NbAlN$_2$ in I4$_1$/amd by r2SCAN meta-GGA → electronic DOS in a window of about ±0.2 eV centered on the Fermi energy 0.208 states/eV per atom
CrGeF$_6$ in P-1, fixed CuGeF$_6$ cell by DFT-LDA → magnetic moment 0.50 Bohr magnetons per atom
SiTe2 in I-42d, -0.8% uniaxial strain along [001] by r2SCAN meta-GGA → lowest zone-center optical phonon frequency (negative if imaginary) 47.00 1/cm, κ$_l$,avg (300 K) 3.087 W/mK, κ$_{lat}$ ⊥ c at 300 K 2.862 W/mK, phonon thermal conductivity along the c-axis at 300 K 3.537 W/mK, average lattice thermal conductivity of the isotopically pure crystal at 300 K 3.196 W/mK
WPtHg in P4/nmm by MACE-MPA-0 (machine-learned potential) → c$_{11}$ 258.6 GPa, c$_{12}$ 110.9 GPa, c$_{13}$ 87.11 GPa, c$_{33}$ 138.7 GPa, c$_{44}$ -8.35 GPa
Ti2Ru3In in P4/mmm by PET-MAD-S 1.6 (machine-learned potential) (remark: without LO-TO splitting) → maximum zone-center phonon frequency (no LO-TO splitting) 382 1/cm
TlTeH in P-1 by r2SCAN+rVV10 (remark: without LO-TO splitting) → maximum zone-center phonon frequency (no LO-TO splitting) 4338 1/cm
As$_2$Se$_3$ in C2/m, -0.5% uniaxial strain parallel to [010] by r2SCAN+D3(BJ) → lowest zone-center optical phonon frequency (negative if imaginary) 44.74 1/cm
CdSe in P3$_1$21 by DFT (PBEsol) (remark: doubtful: the cell may not be fully relaxed) → electronic DOS in a window of about ±0.2 eV centered on the Fermi energy 0.011 states/eV per atom